Simulation summary

1. Ac4AsS3 [C2/m]: DFT (r2SCAN) elastic shear modulus 39 GPa, Young's modulus 99 GPa
2. Ca2PbS3 [Cmcm]: DFT (r2SCAN) electronic contribution to the dielectric constant from r2SCAN 7.13